When Li3Sc3Ni2Ge3 (P3m1) is calculated with PBE, the volume is 15.0 Å³ per atom.

We ran r2SCAN on hexagonal YScB4 (P6/mmm) and found that its density is 4.43 g/cm³, its energy above competing phases is 14 meV/atom, its cohesive energy is 6.24 eV/atom and its states at Fermi level is 0.29 per eV per atom.